Computed values

compound; space group; functional; formation enthalpy [eV per atom]
ordered Cd0.5Zn0.5S; Pna21; DFT (r2SCAN); -0.89
B2BeFe2; P4/mbm; DFT (PBE); -0.42
O3Tl2V; P21/m; r2SCAN+U; -1.64
Fe3PTi; P4/nmm; r2SCAN+rVV10; -0.56